Calculations on Cr1 H6 Li1 Rb2 (P-3m1) with PBEsol yield a net magnetic moment of 0.30 μB/atom.

Calculations on Ba2 Fe3 O5 (Cmmm) with PBEsol yield a formation energy of -1.72 eV/atom.

Calculations on Mg2 Sn1 Y3 (P-3m1) with SevenNet-l3i5 (machine-learned potential) yield a bulk modulus of 48 GPa.

With PBEsol+D3, we obtain for Cd3 Mg3 S4 Se2 (C2/m) (remark: doubtful) a mean electron effective mass of 0.25 m_e.

Calculations on ordered Al<sub>2</sub>S<sub>0.5</sub>Se<sub>2.5</sub> (C2/m) with PET-OMAD-S (machine-learned potential) yield a lowest optical phonon at the zone centre (negative if imaginary) of -79.69 cm⁻¹.

With r²SCAN, we obtain for In3 Ru1 (P4<sub>2</sub>/mnm) a formation energy of -0.24 eV/atom.

Calculations on Ca4RhAl3 (Pmm2) with SevenNet-l3i5 (machine-learned potential) yield a bulk modulus of 38 GPa.

With GAM, we obtain for Co3 Mo1 W1 (Cc) a density of states within about 0.2 eV of the Fermi level of 1.012 states/eV per atom.

With WC, we obtain for C5 Nb2 Si2 V1 (P3m1) (remark: doubtful: it includes the strain energy of another functional's geometry) a formation energy of 0.09 eV/atom.

With HSE06+D3(BJ), we obtain for C48H20Cl4 (P-1) (at 4 GPa) a theoretical smallest direct gap of 2.640 eV.

Calculations on Ir1 Mo1 O6 Ru1 (P3m1) with r²SCAN yield a density of states within about 0.4 eV of the Fermi level of 0.264 states/eV per atom, a spin polarisation near the Fermi level of 0.97 % and a largest spin moment on one atom of 1.739 μB.

With PET-OMat-S (machine-learned potential), we obtain for Cs4RbKSb2 (P-62m) an elastic constant C44 of 7.75 GPa, a Poisson's ratio (Hill average) of 0.199, a longitudinal speed of sound in a polycrystal of 2.314 km/s, a transverse speed of sound in a polycrystal of 1.419 km/s and an elastic Debye temperature of 123.4 K.

With LDA, we obtain for Al1 B1 N2 (P-6m2) a volume of 11.9 Å³/atom.

Calculations on Ni1 V11 (Immm) with optB88-vdW yield a density of states within about 0.4 eV of the Fermi level of 1.253 states/eV per atom.

With PBEsol, we obtain for Ag3 Co1 Ni2 Sn6 (Pm) a formation energy of 0.05 eV/atom.

With r²SCAN, we obtain for Ca2SnO4 (Pbam) (+3% biaxial strain in the (001) plane, other dimensions held) a theoretical smallest direct gap of 3.220 eV. Experimentally, unstrained Ca2SnO4 (Pbam) has a band gap of 5.05 eV.

With HISS, we obtain for As1 In4 N1 P2 (Pmm2) (ordering with Pmm2 symmetry, 29% of pairs unlike) a theoretical band gap of 0.57 eV.

With HSE06, we obtain for Bi1 O2 S3 Sb1 Sr2 (P-1) (ordering with P-1 symmetry, 60% of pairs unlike) a theoretical band gap of 2.08 eV.

With LDA, we obtain for Fe6 Ga1 Tl1 (P4/mmm) (-0.75% equibiaxial strain in (001)) a density of states within about 0.2 eV of the Fermi level of 0.572 states/eV per atom, a spin polarisation near the Fermi level of -11.88 %, a largest spin moment on one atom of 2.353 μB, a magnetocrystalline anisotropy (positive for an easy axis) of 0.051 meV/atom, a magnetocrystalline anisotropy per volume (positive for an easy axis) of 0.678 MJ/m³ and an orbital moment of the most magnetic element of 0.070 μB.

Calculations on Ni1 Sc5 (C2/m) with MS-B86bl yield a density of states within about 0.2 eV of the Fermi level of 1.321 states/eV per atom.

Calculations on Ni1 Si1 Zr1 (P-62m) (keeping the ZrRuSi lattice) with r²SCAN yield a density of states within about 0.2 eV of the Fermi level of 0.435 states/eV per atom.

Calculations on LiCd2GaTe4 (I-4) with PBEsol yield a density of 5.345 g/cm³, a mean distance to the nearest neighbour of 2.685 Å, a lattice constant a of 6.307 Å, a lattice constant c of 12.69 Å and a mean distance from the Te site to its 4 nearest neighbours of 2.738 Å.

Calculations on Pd2Co3Ni2 (R3m) with r²SCAN yield a density of states within about 0.2 eV of the Fermi level of 1.059 states/eV per atom, a spin polarisation near the Fermi level of -72.67 % and a largest spin moment on one atom of 2.083 μB.

With HSE06+D3, we obtain for Cl6 Mo1 (P-31m) (at 1 GPa) a volume of 24.6 Å³/atom.

With PET-OMat-S (machine-learned potential), we obtain for Nb6FePd (Pm-3) a bulk modulus of 187 GPa.

Calculations on Ir1 K1 Se2 (R-3m) (keeping the KIrS<sub>2</sub> lattice) with LDA yield a mean electron effective mass of 0.28 m_e.

Calculations on hexagonal-diamond Ge (P6<sub>3</sub>/mmc) ([0001]–[1-100] shear strain: +4.5%) with LDA yield an energy relative to the unstrained cell of 5.578 meV/atom and a shear stress of 1.782 GPa.

Calculations on HfScIr2 (Pm-3m) with LDA (remark: doubtful: it includes the strain energy of another functional's geometry) yield an energy relative to the Fm-3m order of 4.647 meV/atom.

Calculations on Fe2Mn (Cmcm) with LDA yield an elastic Debye temperature of 675.4 K.

With SOGGA, we obtain for Rh1 Ta1 (Cmmm) a volume of 15.4 Å³/atom.

With MACE-MPA-0+D3(BJ) (machine-learned potential), we obtain for Bi2 Hf1 O6 Sr1 (R3) a bulk modulus of 103 GPa.

With MS2, we obtain for S8 Sn3 Ta1 (P-3m1) (-1.5% equibiaxial strain in (0001)) a density of states within about 0.4 eV of the Fermi level of 0.151 states/eV per atom.